DFT results

According to r2SCAN, magnesium silver iron fluoride (MgAg2FeF7) (space group Ima2, orthorhombic) has a magnetization M of 0.00 μB/atom.

At the rev-vdW-DF2 level, iron telluride (FeTe2) (space group P-3m1, trigonal) (remark: not the ground state) shows a magnetization M of 0.34 μB/atom.

At the LDA+U level, calcium nickel tungsten oxide (Ca2NiWO6) (space group Fm-3m, cubic) shows a magnetization M of 0.20 μB/atom.

According to rev-vdW-DF2, H12CuSnN2O6 (space group P-1, triclinic) ((100) biaxial strain, ε = -1.5%) has a magnetization M of 0.05 μB/atom.